DFT results

formula & symmetry & system & theory & remark & electron effective mass m* [m₀] \\
\hline
orthorhombic Si2GeO6 & C222, No. 21 & - & DFT (LDA) & - & 0.54 \\
monoclinic HfPtS4 & P2/m, No. 10 & 2D form, 2 layers & optB88-vdW & doubtful: the cells may differ in a second way, such as a distortion that only some of them made, so their differences needn't come from the stated change & 0.42 \\
ScTaO4 & I-4m2 & - & DFT-r2SCAN & doubtful & 0.51 \\
tetragonal ordered SrSe0.5S0.5 & P4/mmm, No. 123 & - & r²SCAN+D3(BJ) & - & 0.40 \\
r-boron nitride & R3m, No. 160 & 2D form, 2 layers & DFT (LDA) & - & 0.50 \\
rhombohedral CdFeCoSb2P6O24 & R3, No. 146 & - & PBE+U & - & 3.71 \\
orthorhombic KRb3NiHgO4 & Amm2, No. 38 & - & DFT-PBE & doubtful & 8.92 \\
Li2Sr2CTe & Pmn21 & - & DFT-PBEsol & - & 0.20 \\
tetragonal LaScAs2O8 & I-4m2, No. 119 & - & DFT-PBEsol & - & 0.51 \\
monoclinic Mg2ZnCdSn4O12 & Pm, No. 6 & - & DFT-PBE & - & 0.21 \\
monoclinic Sc2AlIn3N6 & P2/m, No. 10 & - & TPSS & - & 0.13 \\
monoclinic Pb3HfZrTiO9 & Cm, No. 8 & - & WC & doubtful & 0.42 \\
orthorhombic Ba4ZrSnTi2O12 & Pmm2, No. 25 & - & DFT-PBEsol & - & 2.27 \\
tetragonal LaLuAl2O6 & I-42m, No. 121 & - & DFT-r2SCAN & - & 0.70 \\
monoclinic Mg4TeSSe2 & P2/m, No. 10 & - & mBJ & - & 0.31 \\
orthorhombic HfZrTiGeO8 & Pmmm, No. 47 & - & WC & - & 0.39 \\